A sheet of arsenic triselenide (under an in-plane biaxial strain of +2.4%) was studied in DFT-PBEsol, where its ionization potential equals 5.4 eV. A sheet of GeBi₂Te₄ (uniaxial ΔL/L0 = +1% along the in-plane direction orthogonal to a shortest lattice vector) was studied in revPBE (remark: doubtful), where its ionization potential equals 4.6 eV. A sheet of GeSnSe4 was studied in HSE06+D3(BJ), where its ionization potential equals 6.2 eV. Within DFT-r2SCAN, a sheet of GaIn₃Se₃S (under an in-plane biaxial strain of +1.5%) is found to have an ionization potential of 6.2 eV. Within DFT-PBEsol, a sheet of Ti₃S₄Se₂ (lattice fixed to that of Zr₃S₄Se₂) is found to have an ionization potential of 5.9 eV. A sheet of SnGeSe₂ (uniaxial strain of +2% parallel to the shortest primitive vector) was studied in DFT (LDA) (remark: doubtful), where its ionization potential equals 4.8 eV. A sheet of zirconium diiodide was studied in DFT-PBEsol, where its ionization potential equals 4.1 eV. A sheet of NbReS₂Te₂ (under an in-plane biaxial strain of +2.4%) was studied in DFT-PBEsol (remark: doubtful), where its ionization potential equals 4.4 eV. Within DFT-r2SCAN, a sheet of SnBi₂CdS₆ (remark: doubtful) is found to have an ionization potential of 6.6 eV. Within DFT-PBE, a sheet of zirconium diselenide (uniaxial strain of -1.2% parallel to the shortest primitive vector) is found to have an ionization potential of 5.5 eV. A sheet of Sn₂ZrS₆ was studied in DFT-PBE, where its ionization potential equals 6.7 eV. A sheet of aluminum phosphide was studied in DFT (LDA), where its ionization potential equals 5.5 eV.